First-principles data

crystal; space group; theory; remark; bulk modulus K [GPa]
BaTiNiAs2; I-4m2; DFT (PBEsol); -; 70
Al5P2Sb3; I-4m2, #119; PET-MAD-S 1.6 (machine-learned potential); -; 60
Ca7MgSi4; P-43m, #215; PET-OMAD-S (machine-learned potential); -; 40
La2YAlN; P4/mmm, #123; PET-OMAD-S (machine-learned potential); -; 70
HfIr7; Fm-3m, #225; DFT (PBEsol); -; 344
Ba2La2O2S3; C2/m, #12; DFT (PBEsol); doubtful: it relaxed to a cell whose proportions differ from the given one's by over 8%; 43
In3BO3; P63/m; DFT (PBEsol); -; 9
CsRbCa2Sb2; P4mm, #99; PET-MAD-S 1.6 (machine-learned potential); -; 18